[HSE06] chalcopyrite silver aluminum telluride, temperature: 300: lattice part of the thermal conductivity parallel to c at 300 K (Boltzmann transport theory, HSE06 hybrid DFT) = 1.89 W/m·K
[Boltzmann equation in the hybrid HSE06] CaFe3O5 in Cmcm: off-diagonal fraction κOD/κL at 300 K from phonon Boltzmann transport at the HSE06 level = 12.48 %, phonon ⟨Γ/ω⟩ at 300 K (HSE06, BTE) = 3.64 %
[PBEsol, with the gap widened to HSE06's] AgAl3P2Te2 in P-4m2: ion-clamped dielectric constant (Eg increased to the HSE06 value) = 7.7, static permittivity εs (HSE06-corrected band gap) = 9.7
[r2SCAN+U] Rb4CuSi2O7 in P-1: maximum on-site magnetic moment = 0.63 Bohr magnetons, saturation magnetization = 0.00 T, energy gain of the FM state over the most stable alternative spin configuration = -1 meV per magnetic atom
[r2SCAN] cubic magnesium hexafluorozirconate: heat of formation = -3.99 eV per atom
[r2SCAN] In3Te4 in C2/m: volume per atom = 31.7 Å³/atom
[r2SCAN+rVV10] TaNi4Al3 in R-3m: crystal density = 8.33 g/cm^3, ΔE vs. competing phases = 46 meV/atom, cohesion energy = 5.41 eV per atom, DOS(EF) = 0.51 per eV per atom
[optB86b-vdW] SiS2 in P21/c: net magnetic moment μ = 0.00 μB per atom
[r2SCAN+rVV10] Ti4CN in Imma (remark: the magnetic order is undecided): net magnetic moment μ = 0.08 μB per atom
[r2SCAN] Ca2RhCu3 in R-3m: hyperbolic bandwidth = 0.00 eV, C* = 3, lightness L* = 83, red–green coordinate a* = 0.00, b* value = 3, minimum plasma energy over polarizations = 4.06 eV
[r2SCAN+rVV10] ZrHSe in Cm: crystal density = 6.38 g/cm^3, ΔE vs. competing phases = -12 meV/atom, cohesion energy = 4.85 eV per atom, DOS(EF) = 0.07 per eV per atom
[r2SCAN's bands fitted to HSE06's (with spin-orbit coupling)] chalcopyrite cadmium tin phosphide in I-42d: Eg used (HSE06+SOC) = 1.24 eV
[AMSET without the carriers' screening of phonons (r2SCAN's bands fitted to HSE06's, with spin-orbit coupling)] LiCuAl2Te4 in I-4: μp at 300 K from AMSET = 109 cm²/(V s), maximum p-type power factor at 300 K from AMSET = 9.4 μW/(cm K²), thermoelectric power from AMSET for 10¹⁹ holes/cm³ at 300 K = 264 uV/K, peak p-type ZT at 300 K with an assumed lattice thermal conductivity = 0.21, AMSET-calculated p-type mobility at 300 K along the axis with the second-highest mobility = 96 cm²/(V s), inverse hole lifetime due to polar phonons in the impurity-free crystal at 300 K = 25.6 per ps
[PBEsol, for the best-conducting or the mean polarisation] Rb3In2Sb2 in Immm, wavelength: 555, thickness: 200: photon energy at which the interband ε2 reaches 1 for the best-conducting or the mean polarization = 1.04 eV
[r2SCAN] BaW2O4(PO4)2 in P21/c: largest principal value of the r2SCAN BTE lattice thermal conductivity tensor at 300 K = 4.50 W/m·K
[r2SCAN+rVV10] stannite-type Cu2ZnSiTe4: B0 = 60 GPa
[r2SCAN+rVV10] Ti2NbZn in Fm-3m: heat of formation = -0.05 eV per atom
[r2SCAN] MgSn2O5 in Cmcm: volume per atom = 13.0 Å³/atom
[r2SCAN+rVV10, harmonic] AgCd2GaSe4 in Cm, element: Ag: min ω_opt(Γ) (r2SCAN, < 0 if imaginary) = 19 cm^-1, highest zone-centre mode frequency from r²SCAN, neglecting LO–TO splitting = 260 cm^-1, lowest phonon frequency at cell-doubling wave vectors from r2SCAN (negative values denote imaginary modes) = 16 cm^-1, largest imaginary phonon frequency (r2SCAN, given as negative, 0 if none) = 0 cm^-1, max. phonon freq. (r2SCAN) = 274 cm^-1, average phonon frequency (r2SCAN) = 128 cm^-1
[r2SCAN] BaIn2Te2S2 in Cccm: net magnetic moment μ = 0.00 μB per atom
[DD-RSH-CAM with spin-orbit coupling] LaY3S6 in R-3: calculated bandgap = 3.96 eV
[Boltzmann equation in r2SCAN] CrVO4-type indium vanadate: off-diagonal share of the lattice thermal conductivity at 300 K from r2SCAN Boltzmann transport = 1.79 %, ratio of κL in the most conductive direction to that in the least conductive at 300 K (Boltzmann transport, r²SCAN) = 1.61, lattice thermal conductivity along the least conductive direction at 300 K (r2SCAN) = 9.30 W/m·K, r2SCAN BTE mode-averaged phonon linewidth normalized by frequency at 300 K = 1.53 %, average κL at 300 K (BTE, r2SCAN) = 11.87 W/m·K
[r2SCAN] Ho3CrC3 in Cmcm: G-modulus = 72 GPa, modulus of elasticity in tension = 183 GPa
[r2SCAN] Ti2ZnB2 in Cmmm: crystal density = 5.45 g/cm^3, ΔE vs. competing phases = 8 meV/atom, cohesion energy = 5.40 eV per atom, DOS(EF) = 0.28 per eV per atom
[r2SCAN+rVV10] ordered MgTe0.75S0.25 in R3m: volume per atom = 30.4 Å³/atom
[full matrix elements in PBEsol, on HSE06's bands] Ga2S3 in Imm2: μn computed using full matrix elements = 190 cm²/(V s)
[r2SCAN+rVV10] CIPS (CuInP2S6) in Cc: largest principal value of the r2SCAN BTE lattice thermal conductivity tensor at 300 K = 3.80 W/m·K
[r2SCANh, of the electrons alone, at long wavelengths] HgSc2O4 in Fd-3m: optical anisotropy Δn = 0.000, refr. index = 2.133
[r2SCAN] Ni6GaSi in P4/mmm: crystal density = 8.70 g/cm^3, ΔE vs. competing phases = -1 meV/atom, cohesion energy = 4.79 eV per atom, DOS(EF) = 0.63 per eV per atom
[HSE06] ordered Mg0.75Cd0.25Te in P-43m, temperature: 300: lattice part of the thermal conductivity parallel to c at 300 K (Boltzmann transport theory, HSE06 hybrid DFT) = 7.74 W/m·K
[r2SCAN+rVV10] Ga2As2Te5 in P-3m1, (0001) slab: E_vac − EF = 4.53 eV
[r2SCAN] Sc3ZrN4 in Cmmm: phonon-limited resistivity at 300 K along the most conductive direction (r2SCAN, with any spin-orbit correction) = 11.14 uOhm cm